Computed values

- InAlPAs (Pm), +3% [010] uniaxial strain, lateral dimensions fixed: PBEsol harmonic mean of the directional hole effective masses 0.182 m_e, E(ε) − E(0) 7.644 meV per atom, uniaxial normal stress (compression negative) 3.480 GPa
- MoWS4 (P-6m2), +1.6% (0001) biaxial strain: GLLB-SC harmonic mean of the directional hole effective masses 0.665 m_e
- WMo3S8 (P-6m2), +1.5% [11-20] uniaxial strain, lateral dimensions fixed: PBE+D3(BJ) harmonic mean of the directional hole effective masses 0.686 m_e, E(ε) − E(0) 2.704 meV per atom, uniaxial normal stress (compression negative) 3.430 GPa
- K2LiVS4 (Fddd), +1% (001) biaxial strain: PBEsol+U harmonic mean of the directional hole effective masses 1.725 m_e
- Na2KInF6 (Fm-3m): PBEsol (remark: doubtful) harmonic mean of the directional hole effective masses 1.905 m_e
- tetragonal HfO2: r2SCAN harmonic mean of the directional hole effective masses 1.159 m_e
- CdSnS2 (R3m): PBE+D3(BJ) harmonic mean of the directional hole effective masses 0.427 m_e, Voigt–Reuss–Hill shear modulus 9.79 GPa, modulus of elasticity (Hill average) 26.06 GPa, elastic constant C11 48.76 GPa, elastic constant C12 24.81 GPa
- Sr2HfTiO6 (I4/m): LDA harmonic mean of the directional hole effective masses 1.921 m_e
- ScZnGaO4 (R3m), constrained to the ScZnInO4 lattice: LDA harmonic mean of the directional hole effective masses 0.627 m_e
- K2Te3 (Pnma): PBEsol harmonic mean of the directional hole effective masses 1.181 m_e
- TiO2 (I41/amd), on the lattice of HfO2: PBE harmonic mean of the directional hole effective masses 1.119 m_e; vs lab value: unstrained TiO2 (anatase, I41/amd): hole mass = 0.8 m_e (298 K)
- Lu4AlNbO10 (Cc), -3.6% biaxial strain in the (100) plane: r2SCAN (remark: doubtful) harmonic mean of the directional hole effective masses 4.389 m_e
- Pb2BiTaO6 (Amm2): LDA harmonic mean of the directional hole effective masses 0.680 m_e
- Cs2O (R-3m), applied [0001]–[1-100] shear of +3%: PBE (remark: doubtful) harmonic mean of the directional hole effective masses 3.535 m_e
- In4Ga4SSe7 (Pm): rev-vdW-DF2 harmonic mean of the directional hole effective masses 0.132 m_e
- 21R-SiC (R3m): PBE harmonic mean of the directional hole effective masses 0.617 m_e; vs lab value: SiC (phase not stated): hole mass = 1 m_e (mean value)
- Rb2PbGeO4 (C2): r2SCAN (remark: doubtful) harmonic mean of the directional hole effective masses 3.367 m_e
- Li2GeMoO6 (R-3), at 2 GPa: r2SCAN harmonic mean of the directional hole effective masses 1.921 m_e
- ZrTiO4 (Cm): GLLB-SC (remark: doubtful) harmonic mean of the directional hole effective masses 6.178 m_e
- Ge3SiO8 (C2/m), +1% uniaxial strain along [001]: PBE harmonic mean of the directional hole effective masses 1.368 m_e, E(ε) − E(0) 0.507 meV per atom, uniaxial normal stress (compression negative) 2.022 GPa
- NbReS4, sheet, +2.4% biaxial strain in its plane: PBEsol harmonic mean of the directional hole effective masses 1.289 m_e
- SnSSe, sheet: PBE+D3 harmonic mean of the directional hole effective masses 0.372 m_e
- InAl2Sb3 (P1), uniaxial strain ∥ [001]: +1.5%: PBE (remark: doubtful: it relaxed to a cell whose proportions differ from the given one's by over 8%) harmonic mean of the directional hole effective masses 0.082 m_e, E(ε) − E(0) 1.549 meV per atom, uniaxial normal stress (compression negative) 1.013 GPa
- HfSi3C4 (P3m1), at 1.5 GPa: mBJ harmonic mean of the directional hole effective masses 0.504 m_e